r²SCAN+rVV10 predicts that orthorhombic NiGe (Pnma) has an incompressibility of 155 GPa. r²SCAN+rVV10 predicts that AlSiO3 (No. 162) has an incompressibility of 170 GPa. Experiment gives CaSO4 (orthorhombic, Cmcm) a bulk modulus of 52.2 GPa (single crystal, 298 K, Reuss value from single-crystal elastic constants). r2SCAN predicts that monazite-type calcium sulfate has an incompressibility of 76 GPa. r2SCAN gives GSGG (Ga3Sc2Gd3O12) an incompressibility of 163 GPa. r2SCAN predicts that In2CaN2 (No. 166) has an incompressibility of 106 GPa. r2SCAN gives BeZn2MgO4 (No. 31) an incompressibility of 158 GPa. r²SCAN+rVV10 gives Al3Ca2Ge (No. 8) an incompressibility of 57 GPa. r2SCAN gives ZnLa2O4 (No. 62) an incompressibility of 94 GPa. r2SCAN gives Ag3Pm5 (No. 123) an incompressibility of 52 GPa. r2SCAN predicts that Pd4KF12 (No. 148) has an incompressibility of 36 GPa. r2SCAN predicts that ABW-type FeCsSiO4 has an incompressibility of 44 GPa. r2SCAN gives Hg3Pd7Mg2 (No. 139) an incompressibility of 133 GPa. r2SCAN gives SnAg2BaSe4 (No. 40) an incompressibility of 36 GPa. r2SCAN gives ZnBa2Si3 (No. 69) an incompressibility of 57 GPa. r2SCAN predicts that SnZn2Ni5 (No. 65) has an incompressibility of 171 GPa. r²SCAN+rVV10 gives GaKPH (No. 156) an incompressibility of 42 GPa.